Simulation summary

r2SCAN gives monoclinic Y4CoSe3 [No. 13] an elastic stiffness C46 of 9.7 GPa.
r²SCAN+rVV10 gives triclinic Ge2S5 [No. 2] an elastic stiffness C45 of -1.7 GPa, an elastic stiffness C46 of 3.5 GPa and an elastic stiffness C56 of -1.5 GPa.
r2SCAN predicts that L21 TbAg2In has an elastic stiffness C11 of 104 GPa, an elastic stiffness C12 of 77.8 GPa and an elastic stiffness C44 of 45.6 GPa.
r2SCAN predicts that Ca2Cu3Si [Cm] has an elastic stiffness C46 of 9.2 GPa.